Calculated properties

At the HSE06 ΔSCF on r2SCAN geometries level, a defect pair of Al replacing Zn and a Zn vacancy in ZnSe (zinc(II) selenide) (charge -1, atom: Se with 1 Al at 2.35 Å and 2 Zn at 2.44 Å, 2.4 Å from the defect) (remark: such values missed their lab check, which had only other elements) shows a core-level Se 3d binding-energy shift (relative to the perfect crystal) of -0.56 eV.
According to PBEsol ΔSCF on r2SCAN geometries, Se on S's site next to interstitial H in 2H-MoS2 (P63/mmc) (2H polytype, at the measured lattice, charge -1, atom: Se with 3 Mo at 2.52 to 2.53 Å and 7 S at 3.18 to 3.24 Å, part of the defect) (remark: such values missed their lab check, which had only other elements) has a core-level Se 3d binding-energy shift (relative to Se on S's site at charge 0) of -0.18 eV.